Task: estimate the DFT-r2SCAN result for Sr3RuO6 (R-3, no. 148).
Answer: spin polarisation near the Fermi level 98.05 % and largest spin moment on one atom 1.508 μB

Task: estimate the rVV10 result for Nb2WVS8 (Pmm2, no. 25) (remark: doubtful).
Answer: spin polarisation near the Fermi level -15.65 %